compound  symmetry  case  theory  remark  result
Ta4N5  I4/m  substitutional Au impurity at the Ta site  PBEsol on r2SCAN geometries  not checked against measurements  defect formation energy of dissolved Au, chemical potentials fixed by bulk Au and bulk Ta 6.76 eV
ZrN (zirconium(III) nitride)  Fm-3m  Br interstitial defect, minimum-energy Br_N kick-out configuration, Br adjacent to 4 N and 6 Zr, N host atoms displaced from lattice sites, Br from Br2 gas  r2SCAN+rVV10 on rescaled r2SCAN geometries  not checked against measurements; the small cell strains the interstitial, raising its energy  E_sol (no ZPE) 8.76 eV; ΔE_sol (with r2SCAN ZPE correction) 8.80 eV
Ta2C (ditantalum carbide)  P-3m1  Cr interstitial defect  r2SCAN  not checked against measurements  solution energy of Cr relative to bulk Cr 5.45 eV
single interstitial Sn atom in a-Ni60Nb40  -  relaxed from the largest voids, site-averaged  PBEsol on r2SCAN geometries  not checked against measurements; a learned potential made the glass  solution energy relative to bulk Sn 0.47 eV
CoSi (cobalt monosilicide)  P2_13  I interstitial defect, I replaces Si, displaced Si sits on a Co site, displaced Co goes off-lattice (lowest-energy site), 6 Co/7 Si neighbours, vs. gas-phase I2  r2SCAN+rVV10 on rescaled r2SCAN geometries  not checked against measurements; the small cell strains the interstitial, raising its energy  E_sol (no ZPE) 12.14 eV; ΔE_sol (with r2SCAN ZPE correction) 12.17 eV
RuSi  Pm-3m  Cd on Ru's site  optB86b-vdW on r2SCAN geometries  not checked against measurements; may not be converged with the cell's size  defect formation energy of dissolved Cd, chemical potentials fixed by bulk Cd and bulk Ru 4.58 eV
V2N  P-31m  Sb on N's site, the lowest of the inequivalent sites, rich limits set by the pure elements or spontaneous vacancies, ignoring other compounds  optB86b-vdW on r2SCAN geometries  not checked against measurements  Sb impurity formation energy in the V-rich limit, referenced to bulk Sb 5.61 eV; Sb impurity formation energy in the N-rich limit, referenced to bulk Sb 8.90 eV
Mo3Al  Pm-3n  substitutional Sn impurity at the Mo site, rich limits from the elemental reference phases or the onset of spontaneous vacancy formation, neglecting secondary compound phases  optB86b-vdW on r2SCAN geometries  not checked against measurements  Sn impurity formation energy in the Mo-rich limit, referenced to bulk Sn 2.25 eV; Sn impurity formation energy in the Al-rich limit, referenced to bulk Sn 1.94 eV
V2AlC (vanadium aluminium carbide)  P6_3/mmc  Na interstitial defect  RPBE on r2SCAN geometries  not checked against measurements  solution energy of Na relative to bulk Na 6.11 eV
an extra Ni atom in amorphous MgAl2O4  -  charge -1, Fermi level at mid-gap, mean over cells' lowest sites  r2SCAN+rVV10 on r2SCAN geometries  not checked against measurements; a learned potential made the glass  solution energy relative to bulk Ni 4.23 eV; solution energy relative to a free Ni atom -0.61 eV
one excess Ir atom in organosilicate low-k dielectric (SiCOH) with 1/4 of bridges as CH2  -  charge +2, Fermi level at the gap centre, ⟨lowest-energy site⟩ averaged over the simulation cells  HSE06 on r2SCAN geometries  not checked against measurements; the glass is a bond-switching model; an electronic state is unsure  solution energy relative to a free Ir atom 0.85 eV
amorphous-phase MgAl2O4  -  one H2O molecule, most stable site in a single supercell, center 2.18 Å from the nearest unperturbed host atom, shortest guest–host distance d(H–O) = 1.65 Å  PBE0-D3(BJ) on r2SCAN+rVV10 geometries  not checked against measurements; a learned potential made the glass; bonds of the glass change; for the intact gas, which may also react with the glass  solution energy E_sol (gas-phase reference, negative = bound) -0.61 eV
amorphous-phase ZrSiO4  -  one H2O molecule, most stable site in a single supercell, center 1.96 Å from the nearest unperturbed host atom, shortest guest–host distance d(H–O) = 1.60 Å  rev-vdW-DF2 on r2SCAN+rVV10 geometries  not checked against measurements; a learned potential made the glass; bonds of the glass change; for the intact gas, which may also react with the glass  solution energy E_sol (gas-phase reference, negative = bound) -1.14 eV
Rh  Fm-3m  K on Rh's site  RPBE on r2SCAN geometries  not checked against measurements  solution energy of K relative to bulk K 4.57 eV
WC  P-6m2  interstitial Ga  RPBE on r2SCAN geometries  not checked against measurements  solution energy of Ga relative to bulk Ga 8.16 eV
interstitial Sb atom in a-SiC:H with 42% H  -  charge -1, Fermi level at the gap centre, ⟨lowest-energy site⟩ averaged over the simulation cells  HSE06 on r2SCAN geometries  not checked against measurements; the glass is a bond-switching model  solution energy relative to a free Sb atom -0.04 eV